GeGaSbS4 [I-4m2, No. 119] was studied in PET-MAD-S 1.6 (machine-learned potential), where its lowest optical phonon at the zone centre (negative if imaginary) equals -168.1 cm⁻¹.

Within SevenNet-l3i5 (machine-learned potential), VFe2Al [Fm-3m, No. 225] ((110) in-plane biaxial strain of +1%) is found to have a lowest optical phonon at the zone centre (negative if imaginary) of 198.0 cm⁻¹.

In2Sc3Al3N8 [Pm] was studied in PET-OMat-S (machine-learned potential), where its lowest optical phonon at the zone centre (negative if imaginary) equals 94.82 cm⁻¹.

Within r2SCAN+D4, RbPF6 [R-3] is found to have a lowest optical phonon at the zone centre (negative if imaginary) of 69.12 cm⁻¹, a mean electronic relative permittivity of 1.906, a long-wavelength refractive index (mean over directions) of 1.380 and a birefringence (extraordinary less ordinary index) of 0.012.

WMoN2 [P3m1, No. 156] was studied in AM05, where its lowest optical phonon at the zone centre (negative if imaginary) equals 90.98 cm⁻¹.

RbLaS2 [R-3m, No. 166] ((0001) in-plane biaxial strain of +2%) was studied in WC, where its lowest optical phonon at the zone centre (negative if imaginary) equals 72.65 cm⁻¹.

Within MACE-MPA-0 (machine-learned potential), HfGe2Si3N8 [Pm] is found to have a lowest optical phonon at the zone centre (negative if imaginary) of 80.68 cm⁻¹.

SnGeO3 [Amm2, No. 38] was studied in DFT-LDA, where its lowest optical phonon at the zone centre (negative if imaginary) equals -222.5 cm⁻¹, its mean electronic relative permittivity equals 5.355 and its long-wavelength refractive index (mean over directions) equals 2.314.

Within MACE-MPA-0 (machine-learned potential), TaNbO4 [P-42_1m, No. 113] is found to have a lowest optical phonon at the zone centre (negative if imaginary) of 96.63 cm⁻¹.

Within DFT (PBE), Ag2TaNbO6 [P4/m, No. 83] is found to have a lowest optical phonon at the zone centre (negative if imaginary) of -165.0 cm⁻¹.

2H-tungsten(IV) sulfide [P6_3/mmc, No. 194] was studied in DFT-LDA, where its lowest optical phonon at the zone centre (negative if imaginary) equals 33.56 cm⁻¹.

ZrGeO4 [P2/c] was studied in rigid-ion Morse (force field), where its lowest optical phonon at the zone centre (negative if imaginary) equals 95.78 cm⁻¹.

CsPbBr2I [P4/mmm, No. 123] (+1.6% [110] uniaxial strain, lateral dimensions fixed) was studied in DFT (PBEsol), where its lowest optical phonon at the zone centre (negative if imaginary) equals -28.76 cm⁻¹.

Within PET-OMat-S (machine-learned potential), Mo4Cr2CN [P-3m1, No. 164] is found to have a lowest optical phonon at the zone centre (negative if imaginary) of -84.76 cm⁻¹.

Ge2SiC [Pmm2, No. 25] (under uniaxial strain of +1% in the [010] direction) was studied in PET-MAD-S 1.6 (machine-learned potential) (remark: doubtful: it relaxed to a cell whose proportions differ from the given one's by over 8%), where its lowest optical phonon at the zone centre (negative if imaginary) equals 145.4 cm⁻¹.

ZnSc2GeO6 [I4/m, No. 87] was studied in MACE-MPA-0 (machine-learned potential), where its lowest optical phonon at the zone centre (negative if imaginary) equals -318.5 cm⁻¹.